DFT results

* ScSn3C3N (#6), cell parameters taken from GaSn3C3N: DFT-HSE06 lowest optical phonon at the zone centre (negative if imaginary) 95.87 cm⁻¹
* D022 tantalum trialuminide: DFT-HSE06 calculated band gap 0.0 eV; vs measured: band gap 0 eV (metallic, no gap)
* SnSi9 (Imm2): DFT-PBEsol shear modulus (Hill average) 54.89 GPa, Young's modulus (Hill average) 135.7 GPa, highest zone-centre vibration of the computed cell 498.5 cm⁻¹, Poisson's ratio (Hill average) 0.236, Vickers hardness (empirical estimate) 8.288 GPa, longitudinal speed of sound in a polycrystal 7.396 km/s
* YCuSeTe (#166): MACE-MPA-0 (machine-learned potential) (remark: doubtful: it relaxed to a cell whose proportions differ from the given one's by over 8%) volume 32 Å³/atom
* SrHgIn2Ge (#107), -2.4% (110) biaxial strain: PET-MAD-S 1.6 (machine-learned potential) lowest optical phonon at the zone centre (negative if imaginary) 30.62 cm⁻¹
* Sr2ThLi2Se5 (#12): DFT-r2SCAN mean distance from the Se site to its first shell of neighbours 2.996 Å
* Ca2AgGaTe4 (I-42m): DFT-r2SCAN energy of formation -0.9 eV/atom
* Pb4GeSn3 (#35), +3.6% strain along [001], no Poisson relaxation: PET-MAD-S 1.6 (machine-learned potential) (remark: without LO-TO splitting) top optical phonon 191 cm-1
* Li2GaAlSe4 (#121): r2SCAN+D3(BJ) volume 23 Å³/atom
* stannite Cu2HgGeTe4 (#121): DFT-PBEsol (remark: without LO-TO splitting) top optical phonon 220 cm-1
* KRbAg2ZrTe4 (#3): SG4 volume 33 Å³/atom
* Lu4O4H3F (#6): DFT-PBEsol longitudinal speed of sound in a polycrystal 4.827 km/s, transverse speed of sound in a polycrystal 2.590 km/s, elastic Debye temperature 378.9 K
* MgZn2O3 (#139): DFT-r2SCAN volume 10 Å³/atom
* Ni5PdCu2 (#139): PET-OMat-S (machine-learned potential) bulk modulus 181 GPa
* Tl2SnSTe2 (P3m1): DFT-PBEsol density of states within about 0.2 eV of the Fermi level 0.670 states/eV per atom, elastic constant C11 55.02 GPa, elastic constant C12 40.87 GPa, elastic constant C13 36.95 GPa, elastic constant C33 50.85 GPa, elastic constant C44 -1.56 GPa
* Cd2SnSiP4 (#82), +1.2% (110) biaxial strain: mBEEF volume 24 Å³/atom
* In2Al3P3Sb2 (R3m), on the lattice of Ga2Al3P3Sb2: PET-OMAD-S (machine-learned potential) (remark: without LO-TO splitting) top optical phonon 463 cm-1
* TaMo2N3 (#155): HSE12s density of states within about 0.4 eV of the Fermi level 0.426 states/eV per atom, shear modulus (Hill average) 218.4 GPa, Young's modulus (Hill average) 553.7 GPa, highest zone-centre vibration of the computed cell 578.4 cm⁻¹, energy of mixing from MoN and TaN in the P-6m2 structure -8.988 meV/atom, Poisson's ratio (Hill average) 0.268
* Bi2OSe2 (#12): r2SCAN+D4 calculated band gap 1.1 eV
* Pb2ClF5 (#107): vdW-DF3-opt2 mean electron mass 0.53 m_e
* Hg2AsI2 (P-1): rVV10 mean electron mass 0.36 m_e
* Ti3RhZn2 (P4mm): HSE03 volume 15 Å³/atom
* K4H2ClBr (P2/m): WC (remark: doubtful) hole mass (harmonic mean over directions) 3.271 m_e
* CaNiCN (#129): DFT-HSE06 density of states within about 0.2 eV of the Fermi level 0.214 states/eV per atom
* Bi2Ir (#225): DFT (LDA) (remark: without LO-TO splitting) top optical phonon 123 cm-1
* MgZn3Te4 (#215): DFT-r2SCAN energy of mixing from ZnTe and MgTe in the F-43m structure 15.50 meV/atom
* Ba2MgAl7 (#115), cell parameters taken from Ba2ZnAl7: DFT-HSE06 (remark: doubtful) density of states within about 0.2 eV of the Fermi level 0.223 states/eV per atom
* LaZnGa (#44): DFT (LDA) energy of formation -0.6 eV/atom
* Li2MgBr3Cl (#38): DFT-PBEsol longitudinal speed of sound in a polycrystal 3.549 km/s, transverse speed of sound in a polycrystal 2.095 km/s, elastic Debye temperature 246.3 K
* HfGeO4 (hafnium germanate) (#141): DFT-PBEsol mean electronic relative permittivity 4.350, long-wavelength refractive index (mean over directions) 2.086, birefringence (extraordinary less ordinary index) 0.125
* Ba2TiMnSe6 (P-3m1), +0.75% biaxial strain in the (0001) plane: DFT-HSE06 (remark: not the ground state) volume 26 Å³/atom
* Mg2LiAlSe4 (#8): DFT-r2SCAN lowest optical phonon at the zone centre (negative if imaginary) 53.75 cm⁻¹, mean electronic relative permittivity 4.425, long-wavelength refractive index (mean over directions) 2.103